First-principles data

When a Si atom (bonded to 1 O at 1.66 Å and 2 Si at 2.30 to 2.34 Å; 1.4 Å from the defect's centre; 0.9 Å into the Si from the interface) at an O vacancy (charge 0; 0.3 Å into the Si from the interface) in a stack of SiO2 on Si(001) under 1.5% biaxial tension is calculated with HSE06 (remark: one small model of the interface), the q_IAO(Si) in the ground state is 0.55 e.